Calculated properties

LAK on r2SCAN geometries gives an O atom (bonded to 1 In and 2 Zn; 3.50 Å from the defect) at an O vacancy holding one H (charge +1; as H on metal; the missing O was bonded to 1 Ga and 3 Zn; nearest metals Ga at 1.9 Å, Zn at 2.1 Å, Zn at 2.7 Å, Zn at 3.3 Å and Zn at 3.4 Å) in low-density a-InGaZnO4 model with ρ = 5.53 g·cm⁻³ (remark: such values missed their lab check; a learned potential made the glass) a ¹⁷O NMR quadrupolar coupling parameter C_Q of 3.40 MHz.